Calculated properties

second intermediate in the aqueous cleavage of the Si-F bond of Si(OSiH3)2(OH)-F (a cluster model of fluorinated SiO2) by water (helped by HF), 3 further explicit waters, etchant at 1 mol/L, associative path; at this point: adduct
functional: B3LYP-D4/C-PCM
Si–F_LG distance (LG: leaving group): 1.740 Å

extra Ca atom in OSG (SiCOH) with a methyl group on every Si, EF at midgap
functional: HSE06 on r²SCAN geometries
remark: not checked against measurements; the glass is a bond-switching model
lowest-energy charge state: 2 e

hydroxylated α-cristobalite SiO₂(101) (single silanols, 4.9 OH/nm²), C atom (in C6H16HfN2; bonded to 2 H, N and C; one of 2 alike) of the adsorbed product of the step O-H* + O-Hf(NEtMe)3* → (O)2Hf(NEtMe)2* + HNEtMe (earlier: Hf(NEtMe)4 binds at O-H and loses NEtMe as HNEtMe), adsorbed at a surface density of 0.61 × 10¹⁴ per cm²
functional: r²SCAN on r²SCAN+rVV10 geometries
remark: the product may have lower forms
ground-state Bader charge of C: 0.41 e
atoms-in-molecules (AIM) charge on C with the core vacancy present and its charge counted: -0.75 e
Bader electron gain ΔN of the adsorbate in response to core ionization (overestimates the transferred charge): 0.11
range of initial-state C 1s core-level shifts among like atoms (max − min): 0.16 eV

wurtzite Al₀.₈₃₃Mg₀.₀₈₃Ti₀.₀₈₃N, 180° domain wall, (10-10) wall plane, inversion domain boundary of zigzag IDB* type, one randomly generated alloy arrangement with 216 sites
functional: HSE06 on r²SCAN+rVV10 geometries
remark: not checked against measurements
wall energy: 218 mJ/m²

splitting of chemisorbed CH₃CH into adsorbed CH₂CH and a hydrogen adatom on Si-terminated Mo₃Si(110)
functional: harmonic transition-state theory on rev-vdW-DF2
remark: this method missed its lab check on barriers
log10 kf(200 °C) in s⁻¹: 8.0
log10 kf(300 °C) in s⁻¹: 8.8
log10 kf(400 °C) in s⁻¹: 9.4
log10 of the reverse rate constant in s⁻¹ at 300 °C, per site at unit coverages: 10.6

the reaction CH2C* → CH2* + C* on Si-terminated IrSi(011) (axes b < a < c)
functional: r²SCAN+rVV10//rev-vdW-DF2
remark: the same calculation in rev-vdW-DF2 missed its lab check; the barrier may be too low, as DFT didn't follow the whole path
activation energy from the adsorbed reactant: 2.02 eV

amorphous In-Zn oxide (In:Zn = 1:3), O atom (of a hydroxyl; neighbours Zn at 2.05 Å (which has 4 O), Zn at 2.06 Å (4 O), Zn at 2.08 Å (5 O); H at 0.985 Å; 0.98 Å from the defect) at interstitial H (charge +1; as a hydroxyl; nearest metals Zn at 2.5 Å, Zn at 2.5 Å, Zn at 2.6 Å, Zn at 2.6 Å and Zn at 2.6 Å)
functional: LAK on r²SCAN geometries
remark: such values missed their lab check; a learned potential made the glass; includes a lasting rearrangement of the glass
¹⁷O NMR quadrupolar coupling parameter C_Q: -4.89 MHz
electric-field-gradient (EFG) asymmetry η: 0.80

the reaction Al(CH3)2* → Al(CH3)* + CH3* on Al-terminated Al3Ti(110)
functional: r²SCAN+rVV10//rev-vdW-DF2
remark: this method puts whole depositions too far uphill
energy change of the surface reaction, each species adsorbed on its own: 0.09 eV